Simulation summary

SrCuGe3 (space group I4mm), on the lattice of SrPdGe3 / HSE06 hybrid DFT / calculated bandgap 0.00 eV
Be₃Zn₃SeTe₅ (space group P3m1) / HSEsol / calculated bandgap 1.85 eV
Tl₄Se₅Te (space group I4/m), under 2 GPa / rMS-RPBEl / calculated bandgap 0.00 eV
YHfZr₆Cu₄ (space group I4mm) / DFT (PBEsol) / calculated bandgap 0.00 eV
In₃BP₄ (space group Imm2), (001) plane strained biaxially by +2.4% / v2-sregTM / calculated bandgap 0.00 eV
NdAlSi₂ (space group P3̄m1), (0001) plane strained biaxially by +1.6% / GAM / calculated bandgap 0.00 eV
2H-YCuO₂ (space group P6₃/mmc), (101̄0) plane strained biaxially by -2.4% / HSE06 hybrid DFT / calculated bandgap 3.79 eV [experimental value: unstrained YCuO2 (phase not stated): optical gap = 3.5 eV]
C₅H₈F₄N₂O (space group C2/c), (001) plane strained biaxially by +1.5% / HSE06+D3(BJ) / calculated bandgap 6.41 eV
Mg₄PdCu₃ (space group P4/mmm) / HSE06 hybrid DFT / calculated bandgap 0.00 eV
Zr₄Ti₄ZnAg₃ (space group I4mm) / r2SCAN meta-GGA / calculated bandgap 0.00 eV
K₂SiAsP (space group Ima2), ε_[001] = -1.6%, uniaxial / HSE06 hybrid DFT / calculated bandgap 1.87 eV
MnNiSn (space group F-43m) / DFT-LDA / calculated bandgap 0.00 eV